DFT results

Task: estimate the r2SCAN meta-GGA result for TaCo2B2 [I4/mmm] (-0.75% biaxial strain in the (110) plane).
Answer: cell volume per atom 9.4 Å³/atom

Task: estimate the SevenNet-0 (machine-learned potential) result for L21 TiCo2Al (+2.4% biaxial strain in the (001) plane) (remark: without LO-TO splitting).
Answer: maximum zone-center phonon frequency (no LO-TO splitting) 243 cm-1

Task: estimate the HSE06 hybrid DFT result for ScGaN2 [R-3m] (-1% uniaxial strain along [0001]).
Answer: calculated Eg (direct) 4.198 eV

Q: What does PET-OMat-S (machine-learned potential) give for V6WGe [Pm-3]?
A: The incompressibility is 190 GPa.